Computed values

## antiperovskite Mn3InC
DFT-PBE results
electronic DOS in a window of about ±0.2 eV centered on the Fermi energy: 1.049 states/eV per atom
degree of spin polarisation around EF: -54.63 %
maximum site-projected spin moment: 2.079 μ_B

## PdCuAuSn (#216), under an applied pressure of 5 GPa
DFT-PBEsol results
electronic DOS in a window of about ±0.2 eV centered on the Fermi energy: 0.343 states/eV per atom
average electron speed at the Fermi level: 9.685 10⁵ m/s

## WReS4 (P-6m2)
optB88-vdW results
electronic DOS in a window of about ±0.2 eV centered on the Fermi energy: 0.584 states/eV per atom

## Pd2SiGe (#4), ε_[010] = -3%, uniaxial
DFT-PBE results
electronic DOS in a window of about ±0.2 eV centered on the Fermi energy: 0.295 states/eV per atom
ΔE vs. the undeformed cell: 6.036 meV per atom
uniaxial tensile stress (negative in compression): -4.267 GPa